Simulation summary

[rVV10] B1 Cl5 Ge1 H3 N1 Si1 in P21/m, No. 11, under 3 GPa pressure: cell volume per atom = 16.7 A^3/atom
[PBEsol] Bi1 Ca5 O2 P1 in Cm, No. 8: cell volume per atom = 22.6 A^3/atom
[PBEsol+D3(BJ)] ordered GaTe0.5S0.5 in R3m, No. 160: cell volume per atom = 24.3 A^3/atom
[MS-PBEl] S2 Se4 Sn1 Zr2 in P3m1, No. 156: electron effective mass = 0.48 mₑ